formula, symmetry, functional, remark, highest zone-center phonon frequency [cm⁻¹]
YScAu2Ga2 intermetallic, P-3m1, PBEsol, without LO-TO splitting, 226
SrSc4Zn5 intermetallic, P4/mmm, PBEsol, without LO-TO splitting, 224
Ta2Pd4Au3 intermetallic, C2/m, PBEsol, without LO-TO splitting, 201
magnesium iridium germanide MgIrGe, P4/nmm, PBEsol, without LO-TO splitting, 311
VRh2, Pnma, PET-OMat-S (machine-learned potential), without LO-TO splitting, 249
rubidium potassium beryllium arsenide Rb2K2BeAs2, R-3m, PET-OMAD-S (machine-learned potential), without LO-TO splitting, 771
yttrium scandium zirconium nitride Y2ScZr3N6, C2/m, PET-OMat-S (machine-learned potential), without LO-TO splitting, 547
Al5As3Sb2, Cm, PET-OMat-S+D3(BJ) (machine-learned potential), without LO-TO splitting, 361
ordered BeSe0.5Te0.5, I-42d, SevenNet-l3i5 (machine-learned potential), without LO-TO splitting, 495
ordered Zr0.5Ti0.5Pd, P4/mmm, SevenNet-l3i5 (machine-learned potential), without LO-TO splitting, 231
SrMg3La2 intermetallic, P4/mmm, MACE-MPA-0 (machine-learned potential), without LO-TO splitting, 194
LiLuSTe, P3m1, PET-OMAD-S+D3(BJ) (machine-learned potential), without LO-TO splitting, 407